Simulation summary

HSE06 run on AuCoSe2 (P63/mmc) (remark: without LO-TO splitting) finished: highest optical phonon frequency at Γ = 337 cm-1
SOGGA run on ordered Ni2Ga2Si0.5Ge0.5 (C2/m) finished: heat of formation = -0.46 eV per atom
HSE06 run on PtNi2Ge3 (P4/mmm) finished: heat of formation = -0.09 eV per atom
PBEsol run on LaAg2ZnIn (Cmcm) finished: mean interatomic distance between indium and its 5 nearest neighbouring atoms = 2.707 Å
LDA run on KRhS2 (R-3m), constrained to the AgRhS2 lattice finished: D(E) averaged from about 0.2 eV below to about 0.2 eV above EF = 0.174 states/eV per atom, Fermi velocity averaged over the Fermi surface = 2.127 10⁵ m/s
PBEsol run on wurtzite MgSe (P63mc), +2% biaxial strain in the (0001) plane finished: calculated VBM–CBM gap = 2.28 eV; vs experimental value: unstrained MgSe (zincblende, F-43m): band gap = 4.0 eV
r²SCAN run on Pb3SnS4 (R-3m), (0001) in-plane biaxial strain of -1.2% finished: frequency of the lowest Γ-point optical mode (negative values denote imaginary frequencies) = -27.56 cm-1
PET-MAD-S 1.6+D3(BJ) (machine-learned potential) run on KCuF2 (I-42d) finished: frequency of the lowest Γ-point optical mode (negative values denote imaginary frequencies) = -168.4 cm-1